Calculated properties

## hexagonal zirconium (Zr) (P63/mmc), point defect Be_i
r2SCAN meta-GGA results
magnetic moment of Be: 0 μB
relaxation volume: 11.4 Å³
shortest Be-Zr distance: 2.39 Å

## an extra Be atom in amorphous Ta50Si20N30, relaxed from the largest voids, mean over sites
r2SCAN meta-GGA results
remark: a learned potential made the glass
magnetic moment of Be (at the easiest hop's saddle): 0 μB
distance from Be to its nearest atom (at the easiest hop's saddle): 1.91 Å